Simulation summary

| formula | symmetry | method | formation energy from the elements [eV atom⁻¹] |
|---|---|---|---|
| monoclinic RhCo3Sb4 | P2/m | DFT-r2SCAN | -0.14 |
| monoclinic GaLaSe3 | C2/m | r²SCAN+rVV10 | -1.47 |
| K2PaSi3O9 | P63/m | DFT-r2SCAN | -3.05 |
| orthorhombic Ga3Cu2La2 | Cmcm | DFT-r2SCAN | -0.49 |